Q: What does PBEsol ΔSCF on r2SCAN+rVV10 geometries give for a C atom (in a molecule with no bond to the surface; bonded to 3 H and N; one of 4 alike) of intact adsorbed Mo(NtBu)2(NMe2)2 on β-Si3N4(0001) with 6.0 NH2 and 6.0 NH per nm² (coverage 0.67 per nm²) (remark: not checked against measurements)?
A: The C 1s XPS binding-energy shift relative to C bonded to 3 H and N in gaseous (tBuN)2(Me2N)2Mo is -0.93 eV.

Task: estimate the r2SCAN+rVV10 result for an O atom (in C12H10Co2O6; bonded to C; one of 5 alike) of reacted dicobalt hexacarbonyl tert-butylacetylene (rearranged) on hydroxylated monoclinic ZrO2(-111), with 4.5 bridging OH per nm² (coverage 0.75 per nm²) (remark: other products may be lower).
Answer: O-C bond distance 1.15 Å and height z (z = 0 at the top heavy atom of the adsorbate-free surface) 1.3 Å

Q: What does DFT-PBEsol give for interstitial N in a-HfO2/a-SiO2 with 1.7 per nm² of excess O, between TiN(001) electrodes (in the electrode's outer plane at interface 2 (with the amorphous SiO2), 8.6×10¹³ per cm²) (remark: one site in one model; not checked against measurements)?
A: The formation energy with E_F at the electrode Fermi level, relative to N2 molecules is 1.20 eV.

Q: What does BEEF-vdW + harmonic transition-state theory on rescaled rev-vdW-DF2 geometries and vibrations give for out-diffusion of B at Si-terminated C49-TiSi2(021) (axes a < c < b, 1.2 B atoms/nm², from its most stable site 2.37 to 4.73 Å deep to that up to 2.37 Å deep) (remark: not checked against measurements; the real surface would probably be partly covered by its own adatoms; a host atom moved far off its site; the saddle leads to a state with a displaced host atom)?
A: The log10 k (k in s⁻¹) at 200 °C is 0.2, the log10 k (k in s⁻¹) at 300 °C is 2.5 and the log10 k (k in s⁻¹) at 400 °C is 4.0.

Task: estimate the LAK on r2SCAN geometries result for an O atom (bonded to 3 In and 1 Zn; 2.75 Å from the defect) at an O vacancy (charge +2; the missing O was bonded to 2 In and 1 Ga; nearest metals In at 2.0 Å, In at 2.3 Å, Ga at 2.5 Å, In at 3.1 Å and In at 3.4 Å) in amorphous 2:1:1 indium-gallium-zinc oxide (remark: such values missed their lab check; a learned potential made the glass; includes a lasting rearrangement of the glass).
Answer: ¹⁷O quadrupole coupling constant (C_Q) -1.47 MHz

Q: What does r2SCAN+rVV10 give for the band of the symmetric Ru-Al stretch of Al bonded to C, O and three Ru (mixed with the skeletal bend at Al bonded to C, O and three Ru; motion of the slab's own bonds; one mode per cell) at the reacting site after the step AlMe2(OiPr) → AlMe(OiPr)* + Me* on bare Ru(0001) (1.0 nm² cell) (remark: not checked against measurements; the product may have lower forms)?
A: The infrared intensity per cell for polarization perpendicular to the surface is 5.7 km/mol.

Task: estimate the r2SCAN+rVV10//rev-vdW-DF2 result for the reaction CN* → C* + N* on Al/Co-terminated CoAl(110) precovered with 4.4 N per nm² (lateral cell area: 0.91 nm²) (remark: not checked against measurements; the program warned about an electronic state; the layer rearranges into a higher form than its reference, and a lower one may exist; the slab's lower magnetic state isn't used).
Answer: reaction energy with each species adsorbed separately 1.06 eV

Task: estimate the ωB97M-V/SMD//B3LYP-D4 result for the aqueous-phase TS2 for H3O⁺ acid hydrolysis of the Ge-Si bond in the SiGe model cluster Ge(SiH3)3-SiH3 (3 further explicit waters, etchant at 1 mol/L, dissociative path; at this point: Ge-O forms).
Answer: Wiberg index of the scissile Ge–Si bond to the leaving group 0.10, IAO atomic charge at the Ge centre 0.22 e, partial charge on the leaving silicon from intrinsic atomic orbital analysis 0.70 e and Wiberg bond index (WBI) for the incipient Ge–O bond 0.13

Q: What does HSE06 on r2SCAN+rVV10 geometries give for cubic zinc-blende ZnS with 16.7% of the cations substituted by Cd (cell and ions relaxed to zero stress, single Zn40Cd8S48 SQS cell) (remark: not checked against measurements)?
A: The energy relative to the wurtzite phase is -2.1 meV per formula unit.

Task: estimate the r2SCAN+rVV10 result for SiMe3Cl adsorbed on α-cristobalite SiO2(101) with 4.9 NH2 per nm² (adsorbed without dissociation, 0.61/nm²) (remark: not checked against measurements; the surface is metastable, as it has a lower form).
Answer: adsorption energy (negative if bound) -0.48 eV

Task: estimate the DFT-r2SCAN result for Hf at a Σ17(530)[001] STGB of bcc Mo (most stable solute configuration, Γ = 1/0.87 atoms/nm²).
Answer: d_min(Hf-Mo) at the Hf solute 2.75 Å, Bader charge of the Hf solute 1.27 e and Voronoi polyhedral volume of the Hf solute atom 18.7 Å^3

Task: estimate the r2SCAN-D4/SMD//B3LYP-D4 result for the aqueous cleavage of the Si-C bond of Si(OH)2-CH2 in the ring Si(OH)2CH2(SiH2CH2) (a cluster model of SiC or SiCO) by water (in neat water with 3 additional explicit waters, direct route without adduct formation) (remark: this method missed its lab check; the change with temperature is unreliable).
Answer: log₁₀(k_TST/s⁻¹) per bond (pure H₂O, 80 °C) -5.2 and log₁₀(k_TST/s⁻¹) per bond (pure H₂O, 160 °C) -3.6

Task: estimate the DFT-HSE06 result for gallium-site boron next to a gallium-on-arsenic antisite defect in zinc blende gallium monoarsenide (space group F-43m, #216) (charge +1, spin 1/2, about Cs symmetry, nucleus: Ga with 3 As at 2.44 to 2.47 Å and 1 Ga at 2.57 Å, 2.57 Å from the atom with the most spin, mean of 2 alike) (remark: probably depends on the cell's size).
Answer: net spin within the atom's Voronoi cell 0.141 electrons, site-projected net spin of s character (PAW sphere) 0.019 electrons, net p-electron spin within the atom's projector augmented-wave sphere 0.101 electrons and integrated d spin density inside the atomic PAW sphere 0.009 electrons

Task: estimate the DFT-r2SCAN result for O on N's site with added H near the interface of Al2SiO5 on GaN(0001) (4.1 Å into the GaN from interface 1, the Ga face, (0001), of GaN against Al2SiO5) (remark: one site in one model; not checked against measurements).
Answer: detachment energy of hydrogen as a free atom, with the charge state staying at +1 -0.20 eV and H binding energy E_b (free-atom reference, positive if bound, E_F at the GaN CBM) 1.44 eV

Task: estimate the DFT-r2SCAN result for tantalum-site tin in tantalum(III) nitride (TaN) (space group P-62m, #189) (most stable of the symmetry-inequivalent sites).
Answer: q_Bader(Sn) 0.77 e, atomic magnetic moment of tin 0 μ_B, Ω_rel 3.9 Å^3 and shortest Sn-N interatomic distance 2.22 Å

Task: estimate the DFT-HSE06 result for hafnium-site aluminum next to hafnium-site zirconium in monoclinic hafnium dioxide (charge 0, spin 1/2, about C1 symmetry, nucleus: O with 3 Hf at 2.02 to 2.16 Å, 2.93 Å from the atom with the most spin) (remark: a lower, rearranged state exists).
Answer: net p-electron spin within the atom's projector augmented-wave sphere 0.021 electrons

Task: estimate the HISS result for Ga substituting for Hf near the a-HfO2/a-In3GaZn2O8 interface (within a-HfO2, 1.2 Å beyond interface 2, first shell of 6 O) (remark: one site in one model; involves a charge at which the stack's own anions bond to each other; the same calculation in HSE06 missed its lab check).
Answer: effective U for charge state 0 -1.01 eV

Q: What does LAK with a full core hole on r2SCAN geometries give for an O atom (neighbours Zn at 1.93 Å (which has 4 O), Zn at 1.98 Å (4 O), Zn at 1.99 Å (3 O), Zn at 2.23 Å (4 O); 3.94 Å from the defect) at an O vacancy (charge +2; the missing O was bonded to 4 Zn; nearest metals Zn at 2.0 Å, Zn at 2.2 Å, Zn at 2.6 Å, Zn at 2.9 Å and Zn at 3.3 Å) in non-crystalline Ga-Zn oxide of metal composition Ga:Zn = 1:5 (broadening width 1 eV, energies corrected to reproduce the experimental peak in ZnO) (remark: not checked against measurements; a learned potential made the glass)?
A: The peak absorption cross section at the oxygen K edge (1st peak out of 6) is 1.10 Mb, the O K-edge absorption cross section at the 2nd of 6 peaks is 0.65 Mb, the σ_abs at the 3rd of 6 O K-edge peaks is 0.61 Mb, the σ_abs at the 4th of 6 O K-edge maxima is 0.48 Mb, the σ_abs at the 5th of 6 O K-edge maxima is 0.52 Mb and the σ_abs at the 6th of 6 O K-edge maxima is 0.48 Mb.

Task: estimate the HSE06-D3(BJ)//r2SCAN+rVV10 result for the reaction B(C2H5)3(g) → B(C2H5)2* + C2H5* (dissociative adsorption; B(C2H5)2 goes to the N rest atom and C2H5 to the Ga adatom) at an adatom and the nearest rest atom (bare Ga and bare N) on clean Ga-adatom GaN(000-1)-(2×2) surface (lateral cell area of 1.05 nm²) (remark: not checked against measurements).
Answer: binding energy before reaction (negative if bound) -1.29 eV and energy of the product relative to the separated reactants -3.48 eV

Task: estimate the ωB97M-V//ωB97X-D3(BJ) result for the gas-phase dissociation CrCp(CO)2(NO)⁺ → CrCp(CO)2 + NO⁺ (remark: not checked against measurements; far from the other functionals; the double hybrid and the other functionals disagree; spin-contaminated).
Answer: fragmentation energy at 0 K 4.41 eV

Task: estimate the HSE06 on r2SCAN geometries result for an O atom (bonded to 3 In; to 3 In and 1 Zn without the defect; 2.59 Å from the defect) at an O vacancy (charge +2; the missing O was bonded to 1 In and 2 Zn; nearest metals Zn at 2.1 Å, Zn at 2.1 Å, In at 2.5 Å, In at 3.4 Å and Zn at 3.5 Å) in non-crystalline In-Zn oxide of metal composition In:Zn = 1:1 (remark: such values missed their lab check; a learned potential made the glass).
Answer: ¹⁷O quadrupole coupling constant (C_Q) 6.00 MHz

Q: What does DD-PBE0 on HSE06 geometries give for hafnium-site aluminum next to hafnium-site tungsten in ordered Hf0.5Zr0.5O2 (space group Pc, #7) (polar o-phase, layer-ordered Hf/Zr (alternating (001) planes), q = -1, S = 1 state, quasi-C1 symmetry)?
A: The spin population summed over all Al atoms is 0.00 electrons, the spin population summed over all Hf atoms is 0.02 electrons, the spin population summed over all O atoms is 0.41 electrons, the spin population summed over all W atoms is 1.50 electrons and the spin population summed over all Zr atoms is 0.06 electrons.

Task: estimate the rev-vdW-DF2 result for the reaction Ir(Me-amd)(CO)2* → Ir(CO)2* + Me-amd* on Ir(111) precovered with 7.4 Si per nm² (1.61 nm² cell, Me-amd: N,N'-dimethylacetamidinate) (remark: this method missed its lab check on clean surfaces' barriers; the barrier may be far too high, as the path may not begin at the reactant's lowest pose; the path may rise further; only an estimate, as no saddle converged).
Answer: transition-state energy referenced to the vapor-phase reactant -1.62 eV

Task: estimate the harmonic transition-state theory on optB88-vdW//rev-vdW-DF2 result for the reaction HfCpCl2* → HfCpCl* + Cl* on Si-terminated HfSi(210) (axes b < c < a) (remark: the same calculation in rev-vdW-DF2 missed its lab check on barriers).
Answer: 200 °C forward rate constant, log10(k/s⁻¹) 5.8, 300 °C forward rate constant, log10(k/s⁻¹) 7.0 and 400 °C forward rate constant, log10(k/s⁻¹) 7.8